DFT results

Compound	Symmetry	Functional	Result
Mn$_4$Ni$_{15}$In	P4/mmm, #123	r²SCAN	d$_{NN}$(Ni–Ni) 2.49 Å; minimum manganese–nickel bond distance d$_{min}$ 2.50 Å; minimum nickel–indium bond distance d$_{min}$ 2.53 Å
RhPd$_3$	I4/mmm, #139	r²SCAN	d$_{NN}$(Pd–Pd) 2.74 Å; minimum rhodium–palladium bond distance d$_{min}$ 2.74 Å
La$_3$Y$_3$MgS$_8$	R$\bar{3}$m, #166	r²SCAN	minimum magnesium–sulfur bond distance d$_{min}$ 2.68 Å; minimum yttrium–sulfur bond distance d$_{min}$ 2.75 Å; minimum lanthanum–sulfur bond distance d$_{min}$ 2.91 Å
La$_3$Co$_4$Ga$_2$	C2/m, #12	r²SCAN	d$_{NN}$(Co–Co) 2.37 Å; minimum cobalt–gallium bond distance d$_{min}$ 2.42 Å; minimum lanthanum–cobalt bond distance d$_{min}$ 2.72 Å